DFT results

[r2SCAN+rVV10] Co5Ni3Si4 (space group Pm, no. 6): density of states within about 0.4 eV of the Fermi level = 0.766 states/eV per atom
[DFT-HSE06] As4Ca2NbNi3 (space group P-4m2, no. 115): density of states within about 0.4 eV of the Fermi level = 0.356 states/eV per atom
[DFT-r2SCAN] Ca2Pd4SnGe3 (space group C222): density of states within about 0.4 eV of the Fermi level = 0.432 states/eV per atom
[DFT-HSE06] C2SeSnTi4 (space group P-6m2, no. 187), neutral carbon vacancy, periodic cell with 32 atoms: density of states within about 0.4 eV of the Fermi level = 0.408 states/eV per atom
[DFT-PBEsol] Ag6Ca3SiSn5 (space group Fmm2, no. 42): density of states within about 0.4 eV of the Fermi level = 0.342 states/eV per atom, energy of mixing from CaAg2Si2 and CaAg2Sn2 in the I4/mmm structure = 8.715 meV/atom
[r2SCAN+rVV10] Fe3C-type Pt3Si, substitutional zinc impurity at the platinum site (site 2 of 2), site fraction 1/24: density of states within about 0.4 eV of the Fermi level = 0.313 states/eV per atom
[DFT-PBEsol] CaMg2Pd9 (space group P4/mmm, no. 123), substitutional zinc impurity at the magnesium site, site fraction 1/4: density of states within about 0.4 eV of the Fermi level = 0.828 states/eV per atom
[HISS] TaNiSi (space group Pnma), neutral Ni-on-Ta antisite, 24-atom cell: density of states within about 0.4 eV of the Fermi level = 0.324 states/eV per atom
[BEEF-vdW] MgPd2Ag (space group P4/mmm) (remark: doubtful: the average over energy may be far from the value at the Fermi level itself, and can even change the other way): density of states within about 0.4 eV of the Fermi level = 0.316 states/eV per atom
[DFT-r2SCAN] gamma titanium aluminide: density of states within about 0.4 eV of the Fermi level = 0.808 states/eV per atom
[DFT-PBEsol] CoMoRu5 (space group P3m1, no. 156), substitutional copper impurity at the ruthenium site (site 4 of 10), Cu doping level: 10%: density of states within about 0.4 eV of the Fermi level = 1.000 states/eV per atom, spin polarisation near the Fermi level = -0.53 %, largest spin moment on one atom = 0.999 μB
[DFT-PBEsol] Fe2Pt2Ni3 (space group I4/mmm), Pb substituting for Pt, 1 in 10: density of states within about 0.4 eV of the Fermi level = 1.229 states/eV per atom, spin polarisation near the Fermi level = -47.89 %, net spin moment of the cell = 38.34 μB, largest spin moment on one atom = 2.760 μB
[r2SCAN+rVV10] B11 TiAu (space group P4/nmm): density of states within about 0.4 eV of the Fermi level = 0.522 states/eV per atom
[vdW-DF-C09] Bi2IrMg6 (space group P31m, no. 157), substitutional silver impurity at the iridium site, site fraction 1/6: density of states within about 0.4 eV of the Fermi level = 0.334 states/eV per atom
[DFT-HSE06] Ga3InIr4La2 (space group P-4m2, no. 115): density of states within about 0.4 eV of the Fermi level = 0.357 states/eV per atom
[DFT-HSE06] Ba2CuIrO6 (space group Fm-3m, no. 225), substitutional nickel impurity at the copper site, site fraction 1/4: density of states within about 0.4 eV of the Fermi level = 0.002 states/eV per atom, net spin moment of the cell = 17 μB, largest spin moment on one atom = 1.794 μB
[DFT-PBEsol] Sr2Zr2Sb2OF2 (space group I4/mmm), neutral Sr vacancy, 36-atom cell: density of states within about 0.4 eV of the Fermi level = 0.305 states/eV per atom
[DFT-PBEsol] BiCu2Pd9 (space group P4/mmm, no. 123): density of states within about 0.4 eV of the Fermi level = 0.846 states/eV per atom
[WC] Pd6PtRh (space group P4/mmm, no. 123): density of states within about 0.4 eV of the Fermi level = 1.687 states/eV per atom
[optPBE-vdW] CV2 (space group P-3m1, no. 164), substitutional germanium impurity at the carbon site, site fraction 1/9: density of states within about 0.4 eV of the Fermi level = 0.706 states/eV per atom
[vdW-DF3-opt2] SnZr3 (space group Pm-3m, no. 221), substitutional indium impurity at the tin site, site fraction 1/8: density of states within about 0.4 eV of the Fermi level = 1.249 states/eV per atom
[DFT-HSE06] Ge8Si5Sn3 (space group R3m, no. 160), neutral germanium vacancy (site 8 of 8), periodic cell with 48 atoms: density of states within about 0.4 eV of the Fermi level = 0.116 states/eV per atom
[DFT-HSE06] In2IrRh (space group P4/mmm, no. 123): density of states within about 0.4 eV of the Fermi level = 0.325 states/eV per atom
[BEEF-vdW] GeNi2SbZr2 (space group Fdd2, no. 43): density of states within about 0.4 eV of the Fermi level = 0.415 states/eV per atom